Computed values

crystal  system  theory  remark  projectile d$_{NN}$ (t = 25.9 fs) [Å]  projectile d$_{NN}$ (t = 30.1 fs) [Å]  projectile d$_{NN}$ (t = 51.8 fs) [Å]  projectile d$_{NN}$ (t = 70.3 fs) [Å]  projectile d$_{NN}$ (t = 88.8 fs) [Å]  projectile d$_{NN}$ (t = 113 fs) [Å]
m-HfO$_2$($\bar{1}$11) fluorinated to 18.3 F atoms/nm²  one impact of a neutral 50 eV Ar atom, incident at 75° from the normal, on a line that passes 1.62 Å from F 0.6 Å above the top and 1.93 Å from F 1.8 Å above the top, slab at 0 K, depths below the host's highest atom, negative above it  r2SCAN molecular dynamics  one trajectory, not a mean  2.39  2.31  2.34  1.64  2.40  3.59